First-principles data

ordered Cd0.75Zn0.25O (space group Cmmm, No. 65) was studied in r²SCAN, where its energy separation between the two highest valence bands equals 0.06 eV. Within r²SCAN, CaLa4Mg2 (space group R-3m, No. 166) is found to have a compression modulus of 28 GPa.